formula; space group; system; theory; remark; result
Pb5BeS3Se3; P3m1; -; PBEsol; -; hole mass (harmonic mean over directions) 0.778 m_e
C2H8MnN2O4Te2; P2_1/c; P = 8 GPa; r2SCAN; -; "hole mass (harmonic mean over directions) 0.720 m_e; largest spin moment on one atom 4.230 μB"
LiLa2AgO2Se2; P-4m2; -; r2SCAN; -; hole mass (harmonic mean over directions) 0.591 m_e
alpha-La2WO6; -; biaxially strained by -2.25% in the (001) plane; PBEsol; doubtful; hole mass (harmonic mean over directions) 2.147 m_e
hexagonal delafossite ScCuO2; -; +1.5% [0001] uniaxial strain; HLE17; doubtful; hole mass (harmonic mean over directions) 6.963 m_e
scheelite-type yttrium orthovanadate; -; -1.5% [001] uniaxial strain; PBEsol; doubtful; hole mass (harmonic mean over directions) 2.098 m_e
HfMo2S8; P-3m1; -; GLLB-SC; -; hole mass (harmonic mean over directions) 0.756 m_e
ZrSnSi2O8; I-4; biaxially strained by -1.5% in the (001) plane; PBEsol; doubtful; hole mass (harmonic mean over directions) 1.544 m_e
MgTiS3; C2/c; -; SCAN; doubtful; hole mass (harmonic mean over directions) 1.875 m_e
K2MgGeS4; I-42m; -; HSE06; doubtful; hole mass (harmonic mean over directions) 1.011 m_e
LuBiC3N6; R3; biaxially strained by -1% in the (0001) plane; LAK; doubtful; hole mass (harmonic mean over directions) 1.994 m_e
C2N2Te3; Pnma; P = 1 GPa; rVV10; -; hole mass (harmonic mean over directions) 0.639 m_e
V2MoO8; Cmm2; +0.75% [100] uniaxial strain; PBEsol; -; "hole mass (harmonic mean over directions) 1.934 m_e; energy relative to the unstrained cell 0.494 meV/atom; uniaxial stress, positive in tension 1.680 GPa"
scheelite-type barium molybdate; -; +3% [100] uniaxial strain, lateral dimensions fixed; r2SCAN; -; "hole mass (harmonic mean over directions) 3.350 m_e; energy relative to the unstrained cell 3.781 meV/atom; uniaxial stress, positive in tension 2.723 GPa"
UBi2O6; P-3m1; -; r²SCAN+D4; -; hole mass (harmonic mean over directions) 1.382 m_e
Sr2CN2F2; P-3m1; -; r2SCAN; doubtful; hole mass (harmonic mean over directions) 6.356 m_e